Computed values

compound & symmetry & method & result \\
\hline
CsAgS₃ & C2/c & HSE06 & calculated minimum vertical gap between the valence and conduction bands 2.43 eV; calculated Eg^SOC 2.15 eV \\
ordered ZnSiSb₀.₅As₁.₅ & C2 & HSE06 & calculated minimum vertical gap between the valence and conduction bands 1.39 eV \\
KNbTeO₆ & P3̄1c & HSE06 & calculated minimum vertical gap between the valence and conduction bands 3.87 eV \\
Rb₂SiAs₂ & Ibam & HSE06 & calculated minimum vertical gap between the valence and conduction bands 2.06 eV; calculated Eg^SOC 1.70 eV \\